- Sn<sub>3</sub>O<sub>4</sub> in Pbam, temp. 600 K: r2SCAN lattice thermal conductivity (a) 1.3 W/(m K), lattice thermal conductivity (b) 2.2 W/(m K), lattice thermal conductivity (c) 5.6 W/(m K)